Formula & Space group & System & Functional & Remark & Electron effective mass [m_e] \\
\hline
In$_{2}$Sc$_{3}$GaN$_{6}$ & Pm, No. 6 & - & LMBJ & - & 0.48 \\
ordered Mg$_{0.4}$Zn$_{0.6}$S & Imm2, No. 44 & under uniaxial strain of +1% in the [010] direction & PBEsol & - & 0.20 \\
C$_{6}$FCl$_{2}$N$_{3}$O$_{6}$ & C2, No. 5 & under 1.5 GPa pressure & r2SCAN+D3(BJ) & - & 3.18 \\
C4O2S4 & P21/c & - & LDA & - & 1.73 \\
ScInAl$_{2}$O$_{6}$ & Cm, No. 8 & - & r2SCAN+D3(BJ) & - & 0.38 \\
CsBrF$_{2}$ & R-3m, No. 166 & - & SCAN & - & 1.25 \\
ordered Cd$_{0.25}$Zn$_{0.75}$S$_{0.75}$Se$_{0.25}$ & Cm, No. 8 & - & N12 & - & 0.17 \\
ZnInPTe & R3m & - & r2SCAN & - & 0.09 \\
Li$_{7}$NbO$_{6}$ & R3, No. 146 & -1% equibiaxial strain in (11-20) & PBEsol & doubtful & 2.52 \\
C4H9PO4Te & Pc & - & r2SCAN+rVV10 & doubtful & 2.09 \\
SnP2O6F2 & P-3 & - & rev-vdW-DF2 & - & 0.76 \\
fergusonite LuTaO$_{4}$ & C2/c, No. 15 & - & r2SCAN & doubtful & 1.63 \\